DFT results

According to DFT-r2SCAN, HfTiSi (space group P6̄2m, #189) has a field gradient Vzz (Hf) of -6.32 ×10²¹ V/m², a field gradient's asymmetry (Hf) of 0.84, a quadrupole coupling size (Hf) of 515 MHz, a highest NQR line (Hf) of 102 MHz, a field gradient Vzz (Ti) of 2.13 ×10²¹ V/m² and a field gradient's asymmetry (Ti) of 0.86.

At the r2SCAN+U+rVV10 level, Fe₂PdBr₈ (space group C2/m, #12) shows a field gradient Vzz (Fe) of 6.64 ×10²¹ V/m² and a field gradient's asymmetry (Fe) of 0.72.